Simulation summary

formula & case & theory & remark & result \\
\hline
a-InGaZnO4 & Zn atom (neighbours O at 1.91, 1.98 and 2.01 Å; H at 1.74 Å; nearest metal Ga at 2.91 Å; 1.74 Å from the defect) at an O vacancy holding two H (charge +2; as one H on metal and a hydroxyl; the missing O was bonded to 2 In, 1 Ga and 1 Zn; nearest metals In at 2.0 Å, Zn at 2.1 Å, Ga at 2.3 Å, In at 2.8 Å and Zn at 3.2 Å) & r2SCAN & such values missed their lab check; a learned potential made the glass; the sign means little, as η is near 1 & quadrupole coupling C_Q of ⁶⁷Zn -17.4 MHz; field-gradient asymmetry η 0.92 \\
Mo(110), with half a layer of O in threefold hollows (2×1) & Al atom (in C2H6Al; bonded to 2 C, and to 2 O of the surface) of reacted AlMe3 (split into C2H6Al (on O) and CH3 (on Mo)), coverage 0.89 per nm² & PBEsol ΔSCF on r2SCAN+rVV10 geometries & its lab check passed, but had no case like this; its calibration, in a metal, may not carry over; other products may be lower & core-level Al 2p3/2 binding energy (from the Fermi level, calibrated to one measured line) 73.09 eV \\